With r2SCAN, we obtain for an interstitial O atom in ZrC (Fm-3m, #225) (lowest-energy site, O kicks out C and occupies its site, O coordinated by 6 Zr and 1 C, host C displaced off-lattice) a shortest O-Zr distance of 2.38 Å, a shortest O-C distance of 2.86 Å and a distance of O from the nearest ideal C site (a vacated one) of 0.07 Å.